Calculated properties

TaNb2CN2 (P-6m2), substitutional O impurity at the N site (O_{N}) (next to 3 Nb and 3 Ta), sublattice concentration 1/16
functional: MACE-MPA-0 (machine-learned potential)
substitutional energy: -0.81 eV